CoPbO₆At (space group P312), (112̄0) surface plane, 5.2 Å film; r2SCAN+rVV10; EA: 5.52 eV
niobium ruthenium phosphide (NbRuP) (space group Pnma), (001) surface plane, 7.1 Å film; BEEF-vdW; density of states within about 0.2 eV of the Fermi energy: 0.852 states/eV per atom
ScPdGa₄ intermetallic (space group P2₁/m), Si-on-Ga substitution (5-fold site), 1 in 16; HSE06; substitution energy: 0.45 eV
Ag₆Sn₅ intermetallic (space group C2/m), neutral Sn vacancy defect (4-fold site), 33-atom cell, Ag-rich; HSE06 (remark: doubtful: it includes the strain energy of another functional's geometry); formation energy: 0.57 eV